Computed values

With HSE06, we obtain for tetragonal gadolinium zirconium oxide Gd3ZrO [P-4m2, tetragonal] (remark: doubtful: the cells may be in different spin or electronic states, so their differences needn't come from the stated change) a D(E) averaged from about 0.4 eV below to about 0.4 eV above EF of 0.674 states/eV per atom.
Calculations on AcSCl [F-43m] with r2SCAN yield a unit-cell edge length a of 7.059 angstrom, a density of 5.561 g/cm^3, a nearest-neighbor distance averaged over all atoms of 3.057 angstrom, a shortest Cl–X distance (X in the first shell) of 3.057 angstrom and a longest Cl bond length in the first coordination shell of 3.057 angstrom.
Calculations on tetragonal intermetallic Mg3IrAu2 [P4/mmm, tetragonal] with r2SCAN+D3(BJ)-ATM yield a heat of formation of -0.5 eV/atom.
With TM, we obtain for monoclinic Ca3MgPBiI2 [Pm, monoclinic] a calculated band-gap energy of 0.5 eV.
With vdW-DF-C09, we obtain for tetragonal Au2CdSiTe4 [I-42m, tetragonal] a calculated band-gap energy of 0.0 eV.
Calculations on hexagonal Al5C3N [P6_3mc, hexagonal] (+2% biaxial strain in the (0001) plane) with r2SCAN yield a static εr of 15.
With MACE-MPA-0 (machine-learned potential), we obtain for trigonal palladium mercury sulfide PdHgS2 [P3m1, trigonal] a heat of formation of -0.1 eV/atom.
With r2SCAN, we obtain for tetragonal Pd4S3O [I-42m, tetragonal] a density of 6.561 g/cm^3, a nearest-neighbor distance averaged over all atoms of 2.212 angstrom, a unit-cell edge length a of 4.761 angstrom, a lattice parameter c of 12.01 angstrom, an average distance d_avg from O to the 4 nearest atoms of 2.168 angstrom and an average distance d_avg from S to the 4 nearest atoms of 2.287 angstrom.
Calculations on tetragonal LiCuInAlSe4 [I-4, tetragonal] with WC yield a direction-averaged hole mass mh (harmonic mean) of 0.544 m0, a Γ-point frequency of the computational cell's topmost phonon branch of 402.8 cm⁻¹ and a formation energy referenced to the I-4 phases of Cu2InAlSe4 and Li2InAlSe4 of 7.402 meV/atom.
With LDA, we obtain for orthorhombic rubidium potassium copper oxide RbKCu2O2 [Amm2, orthorhombic] (remark: doubtful: it includes the strain energy of another functional's geometry) a formation energy referenced to the Cmcm phases of KCuO and RbCuO of 6.241 meV/atom.
With LMBJ, we obtain for hexagonal SiGe [P6_3mc, hexagonal] (-0.5% biaxial strain in the (10-10) plane) a calculated band-gap energy of 1.0 eV. As measured, Si0.5Ge0.5 (alloy, amorphous) has an optical gap of 1.43 eV (film, hydrogenated a-Si,Ge:H, about 50 at.% Ge, magnetron sputtered, Tauc plot).
Calculations on monoclinic GeSi7 [Cm, monoclinic] (-2.4% biaxial strain in the (001) plane, other dimensions held) with HSE06 yield a lowest zone-center optical phonon frequency (negative if imaginary) of 90.64 cm⁻¹.